Si(100)-(2×1), with one OH and one H on each dimer, and every OH on the same side of the row, loss peak (mostly the O-H stretch of OH bonded to Si) in the infrared difference spectrum (after less before, reacting groups only, field normal to the surface, 20 cm-1 line width) of the step O-H* + SiMe3(NMe2) → O-SiMe3* + HNMe2, 1.2 nm² cell by r2SCAN+rVV10 (remark: not checked against measurements; this method's intensities are noisy on Si and Ge, and weak ones by twofold or more; the product may have lower forms) -> lost infrared intensity, normalised to one cell and quoted for a single line of matching height 17 km/mol
the aqueous conversion of [Ga(HO2)(OH)(H2O)4]⁺ (octahedral, singlet, ligand bound by 1 O, protonated at O) to [Ga(HO2)(OH)(H2O)3]⁺ (trigonal bipyramidal, singlet, ligand bound by 1 O, protonated at O), balanced by liquid water; ligand, in any protonation state: peroxide by PBE0-D3(BJ)/SMD//B3LYP-D4 with no outer waters (remark: not checked against measurements) -> standard ΔG at 25 °C 7.2 kJ/mol
the gas-phase ligand exchange Ni(CH2CHCH2)Cp + Zn(C2H5)2 → Ni(C2H5)Cp + Zn(CH2CHCH2)(C2H5) by transition-state theory with Eckart tunneling on r2SCAN-D4//ωB97X-D3(BJ) (remark: not checked against measurements) -> log₁₀ of the rate coefficient in cm³ molecule⁻¹ s⁻¹ at 100 °C in the high-pressure limit -24.0, log₁₀ of the rate coefficient in cm³ molecule⁻¹ s⁻¹ at 200 °C in the high-pressure limit -20.8, log₁₀ of the rate coefficient in cm³ molecule⁻¹ s⁻¹ at 300 °C in the high-pressure limit -18.7, log₁₀ of the rate coefficient in cm³ molecule⁻¹ s⁻¹ at 400 °C in the high-pressure limit -17.3
gaseous Ru(N2), name: (dinitrogen)ruthenium by CCSD(T)//ωB97X-D3(BJ) (remark: not checked against measurements) -> first vertical ionization energy 7.17 eV, adiabatic IP 6.94 eV, electron affinity at the fixed neutral geometry 1.04 eV, adiabatic electron affinity (EA_a) 1.16 eV, vertical detachment energy of the anion 1.16 eV
ZrO₂ in the polar orthorhombic Pca2_1 phase, (101) film, equibiaxial strain 0%, single domain, long axis labelled 1, polarization axis labelled 3 with its sense taken from the fluorite parent by PBEsol (remark: not checked against measurements) -> elastic stiffness constant C11 368 GPa, elastic stiffness constant C22 376 GPa, elastic stiffness constant C33 364 GPa, elastic stiffness constant C23 126 GPa, elastic stiffness constant C13 113 GPa, elastic stiffness constant C12 147 GPa
Hf(MeCp)2Me(OMe) adsorbed on Ru(0001), with a quarter layer of O in hcp hollows (2×2), not dissociated, surface concentration 0.57E14 cm-2 by rev-vdW-DF2 (remark: at best metastable, as a reacted form is lower in r2SCAN+rVV10) -> closest bonding distance of adsorbate Hf to surface O 2.22 Å
the gas-phase dissociative ionization e⁻ + TiOF2 → TiOF + F⁺ + 2 e⁻ by CCSD(T)//ωB97X-D3(BJ) (remark: not checked against measurements; some of this molecule's thresholds have a large triples correction) -> reaction threshold energy from thermochemistry at 0 K 23.88 eV
one Ru atom on free-standing monolayer 1H-MoS₂ with one S vacancy in the top face, under 6% biaxial tensile strain by HSE06+rVV10 on r2SCAN+rVV10 geometries (remark: the same calculation in r2SCAN+rVV10 missed its lab check) -> binding energy at the most stable site, relative to the free atom (positive = bound) 4.82 eV, transition-state energy for penetration relative to the free atom -4.49 eV, energy at the most stable site relative to an adatom on the pristine sheet -1.80 eV, ETS for penetration vs. adatom on the pristine sheet -1.47 eV
otherwise Cl-saturated Si(001)(2×1) containing rebonded SB steps, reaction Cl* + H* → HCl(g) (recombinative desorption) at two neighbouring rebonded atoms at a step's foot (Ge-Cl and Ge-H), 4.73 nm² surface cell by RPBE//r2SCAN+rVV10 (remark: r2SCAN+rVV10 missed its lab check on barriers; a state with two lone dangling bonds may have a lower, spin-polarized form; the saddle may be that of another motion) -> Ea 1.61 eV, reverse activation energy from the adsorbed products 0.04 eV, overall energy barrier including desorption (largest rise from any state to a later one) 1.79 eV
BCl₃ on hydroxyl-covered β-Ga₂O₃(010), terminal OH density 5.8 nm⁻², bridging OH density 5.8 nm⁻², not dissociated, surface concentration 0.73E14 cm-2 by r2SCAN+rVV10 (remark: not checked against measurements; a bond of the surface opens) -> E_ads (negative for stable adsorption) -1.64 eV
elementary step SiH₃* + * → SiH₂* + H* on W(110) by harmonic transition-state theory on r2SCAN+rVV10//rev-vdW-DF2 (remark: the same calculation in rev-vdW-DF2 missed its lab check on barriers) -> lg(k_rev/s⁻¹) at 300 °C, site-normalised, unit coverages 8.2
amorphous In2O3, In atom (bonded to 6 O; to 5 O without the defect; 2.52 Å from the defect) at interstitial H (charge +1; as a hydroxyl; nearest metals In at 2.5 Å, In at 2.6 Å, In at 2.7 Å, In at 2.8 Å and In at 3.0 Å) by r2SCAN (remark: such values missed their lab check, which had only other elements; a learned potential made the glass) -> ¹¹⁵In nuclear quadrupole coupling constant (C_Q) 303 MHz, asymmetry parameter of the nuclear quadrupole interaction 0.15
Gd,Ge-codoped polar orthorhombic (Pca2_1) ZrO₂ with Gd on 6.25% and Ge on 3.12% of the cation sites and compensating vacancies on 1.56% of the O sites, relaxed lattice parameters and positions (zero stress), one Zr₂₉Gd₂GeO₆₃ SQS, no configurational averaging by PBEsol -> average clamped static dielectric constant 28.8, long-axis (a) static dielectric constant, strain-clamped 23.1, ε22(0), electronic plus ionic, at fixed strain 29.9, εc at fixed strain (static, polar axis) 33.5
c-BN, S_N defect, at the chemical-potential limit giving the lowest formation energy, Δμ(S) = -0.71 eV, Δμ(N) = -2.38 eV (elemental references) by r2SCAN with HSE06 band edges (remark: not converged with the cell's size; not checked against measurements) -> defect formation energy of the +1 charge state for EF at the valence band edge 1.44 eV, midgap formation energy 4.33 eV
amorphous Ga-Zn oxide (Ga:Zn = 5:1), Ga atom (bonded to 4 O; to 5 O without the defect; 2.64 Å from the defect) at an O vacancy holding two H (charge +2; as one H on metal and a hydroxyl; the missing O was bonded to 2 Ga and 2 Zn; nearest metals Ga at 1.8 Å, Zn at 2.2 Å, Ga at 2.3 Å, Zn at 2.5 Å and Ga at 3.2 Å) by HSE06 on r2SCAN geometries (remark: such values missed their lab check; a learned potential made the glass) -> ⁷¹Ga quadrupolar coupling constant C_Q 24.1 MHz
*Ta(NH₃)F → *Ta(NH₂)(HF) on ε-TaN(101̄1) (N-terminated) by RPBE//rev-vdW-DF2 -> activation barrier relative to the adsorbed reactant 2.00 eV
InGaZnO₄ (amorphous), O atom (bonded to 3 In and 1 Zn; 3.62 Å from the defect) at interstitial H (charge +1; as a hydroxyl; nearest metals Ga at 2.3 Å, In at 2.7 Å, In at 2.8 Å, Ga at 2.8 Å and In at 3.0 Å) by LAK on r2SCAN geometries (remark: such values missed their lab check; a learned potential made the glass; the sign means little, as η is near 1) -> ¹⁷O C_Q 1.80 MHz
gas-phase reaction AlMe2Cl(SMe2) → AlMe2Cl + Me2S by a collision-limit estimate on ωB97M-V//PBE0-D3(BJ) (remark: not checked against measurements) -> log10 of an upper bound on the high-pressure rate constant in s⁻¹ at 200 °C 9.0, log10 of an upper bound on the high-pressure rate constant in s⁻¹ at 300 °C 10.6, log10 of an upper bound on the high-pressure rate constant in s⁻¹ at 400 °C 11.7
solid C8H24GeN4O4 (SMILES CN(C)[O][Ge]([O]N(C)C)([O]N(C)C)[O]N(C)C), molecular crystal, SG P1̄, 2 f.u./primitive cell by PBE0-D4//rev-vdW-DF2 (remark: the same calculation in rev-vdW-DF2 missed its lab check on differences between like compounds) -> magnitude of the static lattice energy (vibrations neglected) 92.8 kJ/mol, sublimation enthalpy at 298 K, estimated as the static lattice energy magnitude minus 2RT 87.9 kJ/mol, D4 London dispersion contribution to the sublimation energy (no vibrations) 99.8 kJ/mol
cubic Y₂O₃ in Ia3̄, N_O defect, charge +2, spin 1/2, about C1 symmetry, nucleus: Y with 5 O at 2.17 to 2.28 Å and 1 N at 2.55 Å, 2.55 Å from the atom with the most spin, mean of 2 alike by r2SCAN on HSE06 geometries (remark: the isotropic part lacks core polarization) -> isotropic HFCC of ⁸⁹Y -14.1 MHz, axial component b of the ⁸⁹Y hyperfine tensor (where A∥ = a + 2b) -3.25 MHz
amorphous C₉₆H₅₄ (a-C:H, [H] = 36 at.%), one N2 molecule by r2SCAN on r2SCAN+rVV10 geometries (remark: not checked against measurements; the glass is a bond-switching model; for the intact gas, which may also react with the glass) -> activation energy for permeation, from the gas phase to the top of the easiest path through the glass (median of 5 cells) 2.13 eV, migration barrier from the lowest-energy site to the highest saddle point on the most favorable path through the glass, median across 5 simulation cells 1.74 eV
pseudomorphic Ru on bare cubic TaN(100) by r2SCAN+rVV10 (remark: this method missed its lab check on wetting; depends on the slab's thickness, as the crystal is unstable; includes a change of the substrate itself; a form with a torn or sheared substrate is lower; a soft, vacancy-free slab, unlike the real crystal; the slab's layers can slide, which moves energies by 0.2 eV) -> formation energy per atom of monolayer 2 relative to the unstrained bulk metal 0.75 eV
gaseous NbF5(CO)⁺, doublet, rearranged, cation of: carbonylpentafluoroniobium by ωB97X-D3(BJ) -> zero point energy (ZPE) 0.508 eV, lowest harmonic wavenumber ν̃_min 22 cm^-1, highest harmonic frequency 2082 cm^-1
aqueous Ge-O scission with HF₂⁻ as the etching species (GeH₂(SiH₃)-OH cluster for SiGe), 3 added explicit waters, c(etchant) = 1 mol/L, along the associative path by PBE0-D3(BJ)/SMD//B3LYP-D4 (remark: this method missed its lab check; no saddle was found, so a constrained structure stands in for it) -> G(TS1) − G(separated reactants) for Ge–F formation at 25 °C 47.9 kJ/mol, free energy at 25 °C of the third activated complex (cleavage of the Ge-O bond) with the separated reactants taken as zero 34.0 kJ/mol
amorphous HfO₂ sandwiched between two W(110) electrodes, model's only W atom bonded to ten W and two O in the electrode in a stack by PBEsol on r2SCAN geometries (remark: atoms' shifts narrowly missed their lab check; one small model of the interface; the stack has a lower, rebuilt form) -> W 4f XPS chemical shift in the initial-state picture, measured from the mean line position inside the electrode 0.50 eV
amorphous In-Ga-Zn-O (In:Ga:Zn = 1:3:2), Ga atom (bonded to 4 O at 1.81 to 1.87 Å) (the higher in coupling of 2 such), sample 4, generated by quenching, no defect introduced by r2SCAN (remark: such values missed their lab check; a learned potential made the glass) -> ⁷¹Ga quadrupolar coupling constant C_Q 19.4 MHz, asymmetry parameter of the nuclear quadrupole interaction 0.41
interstitial H in amorphous In-Ga-Zn oxide (In:Ga:Zn = 1:1:4), 156-atom sample no. 5 by r2SCAN (remark: a learned potential made the glass; not checked against measurements; the RPA puts such levels lower in energy) -> (+1/-1) transition level below the conduction band minimum (most stable site for each charge state, hydride only for charge -1) -0.96 eV, energy of the conduction band minimum relative to the (+1/-1) transition level, between each charge state's most favourable site -0.76 eV
C₂H₅(ads) → C₂H₄(ads) + H(ads) on RhAl(110) with mixed Al/Rh termination by RPBE//rev-vdW-DF2 -> activation barrier relative to the adsorbed reactant 0.62 eV
dissociation of adsorbed CoH(PF₃)₃ into Co(PF₃)₃* and H* on Si-terminated CoSi₂(111) by optB88-vdW//rev-vdW-DF2 (remark: this method puts whole depositions too far uphill) -> ΔEr (each adsorbed species calculated separately) -0.21 eV
H diffusion along the Σ9 (114)[1-10] symmetric tilt grain boundary in bcc Mo by r2SCAN (remark: this method missed its lab check) -> Arrhenius activation energy for diffusion along [11̄0], including any point-defect formation term 0.27 eV, Arrhenius activation energy for diffusion along [221̄], including any point-defect formation term 0.99 eV, minimum activation energy over directions, referenced to bulk diffusion 0.10 eV, difference between grain-boundary and bulk activation energies plus segregation energy (lowest-barrier direction) -0.79 eV
polar orthorhombic (Pca21) ZrO2 with Al on 6.25% of the cation sites and compensating vacancies on 1.56% of the O sites, stress-free, one quasi-random Zr30Al2O63 cell by r2SCAN+rVV10 -> V/N_cation 33.60 Å3, average anion off-centring along the polar direction, relative to the fluorite sites 0.223 Å
single Pt atom on freestanding pristine monolayer GaS, at the site where it adsorbs by r2SCAN+rVV10 (remark: this method missed its lab check) -> atom-to-midplane distance of the sheet 2.44 Å